DFT results

- platinum vanadium oxide (PtVO$_{4}$) (I4$_{1}$md), temperature: 300: HSE06 fraction of the scattering of heat-carrying phonons arising from four-phonon (4ph) processes in an HSE06 Boltzmann transport calculation at 300 K 5.4 %, Λ at κ$_{cum}$/κ$_{L}$ = 0.5 (HSE06 phonon BTE, 300 K) 89.7 nm
- corundum-type Co$_{4}$Nb$_{2}$O$_{9}$, temperature: 300: HSE06 fraction of the scattering of heat-carrying phonons arising from four-phonon (4ph) processes in an HSE06 Boltzmann transport calculation at 300 K 10.1 %, Λ at κ$_{cum}$/κ$_{L}$ = 0.5 (HSE06 phonon BTE, 300 K) 25.3 nm
- KFeOS (Cmcm), temperature: 300: HSE06 fraction of the scattering of heat-carrying phonons arising from four-phonon (4ph) processes in an HSE06 Boltzmann transport calculation at 300 K 28.0 %, Λ at κ$_{cum}$/κ$_{L}$ = 0.5 (HSE06 phonon BTE, 300 K) 4.9 nm
- spinel MnSc$_{2}$S$_{4}$, temperature: 300: HSE06 fraction of the scattering of heat-carrying phonons arising from four-phonon (4ph) processes in an HSE06 Boltzmann transport calculation at 300 K 5.9 %, Λ at κ$_{cum}$/κ$_{L}$ = 0.5 (HSE06 phonon BTE, 300 K) 129.0 nm